Simulation summary

We ran DFT (PBEsol) on Zn$_{3}$CaO$_{4}$ [Amm2] ((010)-plane biaxial strain: +1%) and found that its E(ε) − E(0) is 1.415 meV atom⁻¹ and its average in-plane stress (σ$_{xx}$ + σ$_{yy}$)/2 (tensile > 0) is 1.781 GPa.
We ran PBE+D3(BJ) on SnHfS$_{4}$ [C2/m] (ε_[001] = -3.6%, uniaxial) and found that its E(ε) − E(0) is 9.515 meV atom⁻¹ and its axial stress under uniaxial loading (tensile positive) is -3.810 GPa.
We ran PET-OMAD-S (machine-learned potential) on HfWO5 [Pm] (+2.4% uniaxial strain along [001]) and found that its E(ε) − E(0) is 1.739 meV atom⁻¹ and its axial stress under uniaxial loading (tensile positive) is 1.746 GPa.
When Ba2AgSb [Fm-3m] (+2.25% shear strain between [110] and [001]) is calculated with revPBE+D3(BJ), the E(ε) − E(0) is 1.255 meV atom⁻¹ and the τ is 0.508 GPa.
When CdCaGeP$_{2}$ [P6$_{3}$mc] (ε_[11$\bar{2}$0] = -2%, uniaxial) is calculated with DFT (r2SCAN), the E(ε) − E(0) is 2.591 meV atom⁻¹ and the axial stress under uniaxial loading (tensile positive) is -1.789 GPa.
When Sn$_{3}$TiS$_{8}$ [R$\bar{3}$m] (uniaxially strained by +3% along [11$\bar{2}$0], zero transverse strain) is calculated with DFT (PBEsol), the E(ε) − E(0) is 3.751 meV atom⁻¹ and the axial stress under uniaxial loading (tensile positive) is 2.057 GPa.
We ran MACE-MPA-0 (machine-learned potential) on Co3NiSiPb [P3m1] (-1.5% uniaxial strain along [0001], other dimensions held) and found that its E(ε) − E(0) is 0.742 meV atom⁻¹ and its axial stress under uniaxial loading (tensile positive) is -1.197 GPa.
We ran DFT (r2SCAN) on calcite-type GaBO$_{3}$ ((10$\bar{1}$0)-plane biaxial strain: +3%) and found that its E(ε) − E(0) is 17.65 meV atom⁻¹ and its average in-plane stress (σ$_{xx}$ + σ$_{yy}$)/2 (tensile > 0) is 10.31 GPa.
When MoWO$_{6}$ [Pmm2] ((001)-plane biaxial strain: -2.4%) is calculated with DFT (PBE) (remark: doubtful), the E(ε) − E(0) is 19.79 meV atom⁻¹.
When BN [P$\bar{6}$m2] ((0001)-plane biaxial strain: -1%) is calculated with rev-vdW-DF2, the E(ε) − E(0) is 6.272 meV atom⁻¹ and the average in-plane stress (σ$_{xx}$ + σ$_{yy}$)/2 (tensile > 0) is -11.37 GPa.
When a sheet of In6TeS2Se3 (+1.2% biaxial strain in its plane) is calculated with DFT (PBE), the E(ε) − E(0) is 1.914 meV atom⁻¹ and the average in-plane stress (tensile positive) is 0.723 N/m.
We ran DFT (PBE) on cubic perovskite ZnRbF$_{3}$ [Pm$\bar{3}$m] ((111)-plane biaxial strain: +1%) and found that its E(ε) − E(0) is 1.118 meV atom⁻¹ and its average in-plane stress (σ$_{xx}$ + σ$_{yy}$)/2 (tensile > 0) is 1.232 GPa.